DFT results

C6N9Pr (space group Cmcm, No. 63)
functional: r2SCAN
CBM effective mass: 1.40 m0

sodium copper fluoride NaCuF3 (space group P21/c, No. 14)
functional: r2SCAN
CBM effective mass: 6.60 m0

In4(P2S6)3 (space group P21/c)
functional: r2SCAN+rVV10
CBM effective mass: 0.42 m0

F8O2V2Zn (space group P-1, No. 2)
functional: r2SCAN+rVV10
CBM effective mass: 17.00 m0